With LDA + Kubo-Greenwood on PBEsol geometries, we obtain for randomly distributed substitutional Si on Al sites in tetragonal CuAl₂ (copper dialuminide) (I4/mcm) (Al-site fraction 4%, overall site fraction 2.9/100, no phonons, direction-averaged) (remark: may be somewhat high, as the method gives the perfect crystal a resistivity too) a residual resistivity ρ_0 of 4.2 μΩ-cm and a residual resistivity per unit defect concentration of 1.5 μΩ cm per % of sites. With r2SCAN + Kubo-Greenwood on PBEsol geometries, we obtain for randomly distributed substitutional Ag on Al sites in cubic Al (aluminium) (Fm3̄m) (concentration of 12.0 per 100 host sites, no thermal vibrations, isotropic average) a residual resistivity ρ_0 of 10.9 μΩ-cm and a residual resistivity per unit defect concentration of 0.91 μΩ cm per % of sites. With r2SCAN + Kubo-Greenwood on PBEsol geometries, we obtain for randomly distributed substitutional W on Cu sites in cubic Cu (copper) (Fm3̄m) (concentration of 2.9 per 100 host sites, no thermal vibrations, isotropic average) (remark: over 15% unsure, as the sampled cells differ) a residual resistivity ρ_0 of 41.0 μΩ-cm and a residual resistivity per unit defect concentration of 14 μΩ cm per % of sites. With LDA + Kubo-Greenwood on PBEsol geometries, we obtain for randomly distributed substitutional F on Si sites in orthorhombic NiSi (nickel monosilicide) (Pnma) (Si-site fraction 24%, overall site fraction 12.0/100, no phonons, direction-averaged) (remark: the lattice partly rebuilt itself on relaxing; a cell changed shape, which a film might not allow; not fully relaxed) a residual resistivity ρ_0 of 198 μΩ-cm and a residual resistivity per unit defect concentration of 17 μΩ cm per % of sites. With LDA + Kubo-Greenwood on PBEsol geometries, we obtain for randomly distributed substitutional Ar on Ir sites in cubic Ir (iridium) (Fm3̄m) (concentration of 2.9 per 100 host sites, no thermal vibrations, isotropic average) a residual resistivity ρ_0 of 15.5 μΩ-cm and a residual resistivity per unit defect concentration of 5.4 μΩ cm per % of sites. With r2SCAN + Kubo-Greenwood on PBEsol geometries, we obtain for randomly distributed O interstitials in cubic Mo₃Si (trimolybdenum silicide) (Pm3̄n) (concentration of 3.1 per 100 host sites, no thermal vibrations, isotropic average) (remark: not checked against measurements; the interstitials may not be on their most stable site; another site could change it twofold or more) a residual resistivity ρ_0 of 42.1 μΩ-cm and a residual resistivity per unit defect concentration of 13 μΩ cm per % of sites. With PBEsol + Kubo-Greenwood, we obtain for randomly distributed F interstitials in cubic Ta (elemental tantalum) (Im3̄m) (concentration of 6.0 per 100 host sites, no thermal vibrations, isotropic average) (remark: not checked against measurements) a residual resistivity ρ_0 of 34.7 μΩ-cm and a residual resistivity per unit defect concentration of 5.8 μΩ cm per % of sites. Calculations on randomly distributed substitutional Ta on Sc sites in cubic Al₃Sc (scandium trialuminide) (Pm3̄m) (Sc-site fraction 48%, overall site fraction 12.0/100, no phonons, direction-averaged) with r2SCAN + Kubo-Greenwood on PBEsol geometries yield a residual resistivity ρ_0 of 37.2 μΩ-cm and a residual resistivity per unit defect concentration of 3.1 μΩ cm per % of sites. Calculations on randomly placed Ta atoms on Ru sites in Ru (P63/mmc) (6.2 per 100 lattice sites, atoms at rest, averaged over directions) with r2SCAN + Kubo-Greenwood on PBEsol geometries yield a residual resistivity ρ_0 of 18.7 μΩ-cm and a residual resistivity per unit defect concentration of 3.0 μΩ cm per % of sites. With r2SCAN + Kubo-Greenwood on PBEsol geometries, we obtain for randomly distributed substitutional Ti on W sites in cubic W (wolfram) (Im3̄m) (concentration of 3.0 per 100 host sites, no thermal vibrations, isotropic average) (remark: the extrapolation to zero broadening is over 20% unsure; spin-orbit coupling, which is left out, would probably raise it) a residual resistivity ρ_0 of 3.2 μΩ-cm and a residual resistivity per unit defect concentration of 1.1 μΩ cm per % of sites. With LDA + Kubo-Greenwood on PBEsol geometries, we obtain for randomly placed Mg atoms on Rh sites in Rh (Fm-3m) (12.0 per 100 lattice sites, atoms at rest, averaged over directions) a residual resistivity ρ_0 of 40.1 μΩ-cm and a residual resistivity per unit defect concentration of 3.3 μΩ cm per % of sites. Calculations on randomly distributed Hf vacancies in tetragonal Hf₂Si (dihafnium silicide) (I4/mcm) (Hf-site fraction 9%, overall site fraction 6.2/100, no phonons, direction-averaged) with PBEsol + Kubo-Greenwood (remark: not fully relaxed) yield a residual resistivity ρ_0 of 150 μΩ-cm and a residual resistivity per unit defect concentration of 24 μΩ cm per % of sites.